Simulation summary

Within SOGGA11, trigonal BeSrSbH [No. 156] (remark: without LO-TO splitting) is found to have a highest zone-center phonon of 1436 cm-1. Within DFT-HSE06, tetragonal TaLiNa2S4 [No. 111] (+1% uniaxial strain along [100]) is found to have a computed band gap of 4.19 eV. monoclinic ordered In0.5Ga0.5S [No. 11] (+2.4% biaxial strain in the (010) plane, other dimensions held) was studied in r²SCANh, where its computed smallest direct gap equals 2.094 eV. Within mBEEF, In2GeBi2 [C2/m] (remark: doubtful: it includes the strain energy of another functional's geometry) is found to have a formation energy of 0.17 eV/atom. Within DFT-PBEsol, tetragonal NbTa2MoC4 [No. 123] is found to have a volume of 10.8 Å³/atom. Within PBEsol+DMFT, rhombohedral Sn2VS3Se3 [No. 146] (+2.4% biaxial strain in the (0001) plane, other dimensions held) is found to have a largest lasting moment of a d shell in the paramagnet of 0.355 μB, a largest instantaneous moment of a d shell of 1.831 μB and a mass enhancement of the quasiparticles of 1.231. rhombohedral In4HgSb4S [No. 160] (+2% uniaxial strain along [1-100]) was studied in CHGNet 0.3.0 (machine-learned potential), where its volume equals 34.3 Å³/atom. Within DFT-HSE06, Ru2CoAl4 [R-3m] (+1% uniaxial strain along [11-20]) is found to have a volume of 14.0 Å³/atom. kesterite SnZnAg2S4 was studied in DFT-r2SCAN, where its lowest optical phonon at the zone centre (negative if imaginary) equals 32.26 cm⁻¹. Within r²SCAN+D3(BJ), monoclinic LuSbI6 [No. 5] is found to have a lattice constant a of 7.453 Å, a lattice constant b of 12.90 Å, a lattice constant c of 7.392 Å, a density of 5.241 g/cm³, a mean distance to the nearest neighbour of 2.979 Å and a β of the conventional cell of 109.4 °. rhombohedral Hf2BiNaO6 [No. 146] was studied in r²SCANh, where its computed smallest direct gap equals 4.434 eV. trigonal GaNaAsH [No. 156] was studied in DFT-PBEsol, where its volume equals 18.3 Å³/atom.